DFT results

Compound & Space group & System & Method & Remark & Result \\
\hline
Al3Ti & I4/mmm & Ni on Ti's site, D022 structure & r²SCAN + defect scattering theory & not checked against measurements & average residual resistivity per at.% over crystal directions, dilute limit 43.5 μΩ cm per at.%; Δρ0,a/c in the dilute limit 39.9 μΩ cm per at.%; specific residual resistivity along the c axis (dilute limit) 50.9 μΩ cm per at.% \\
amorphous SiO2 with 4.1 OH per nm² & - & reaction O-H* + SiMe3(OMe) → O-SiMe3* + MeOH (SiMe3(OMe) = methoxytrimethylsilane), 1.45 nm² cell & HSE06-D3(BJ)//r²SCAN+rVV10 & not checked against measurements; one patch of a glass that a learned potential made; the slab has a lower form & ΔE, separated reactants → adsorbed products -0.93 eV; reaction energy from the separated reactants to the separated products -0.50 eV; ΔE_des (gaseous product) 0.43 eV \\
decomposition of adsorbed BHN(C(CH3)(NCH3))(CH3) to adsorbed N,N'-dimethylacetamidinate and adsorbed BH over Rh(111) & - & Me-amd: N,N'-dimethylacetamidinate & rev-vdW-DF2 & not checked against measurements & surface reaction energy ΔE, each adsorbate in its own cell 0.43 eV \\
Br⁺ elimination from InF2Br⁺ in vacuum to yield InF2 & - & - & ωB97M-V//ωB97X-D3(BJ) & not checked against measurements & dissociation energy at 0 K 3.82 eV \\